Simulation summary

formula & symmetry & system & functional & remark & result \\
\hline
Pt$_{4}$Cu$_{3}$ & R3 & Pd dopant on a Pt site (site 1 of 2), 1 in 16 & PBEsol & - & density of states within about 0.4 eV of the Fermi level 0.810 states/eV per atom \\
Ti$_{4}$VCrN$_{6}$ & C2/m & - & PBEsol & doubtful & density of states within about 0.4 eV of the Fermi level 0.510 states/eV per atom; spin polarisation near the Fermi level -0.91 %; largest spin moment on one atom 1.792 μB \\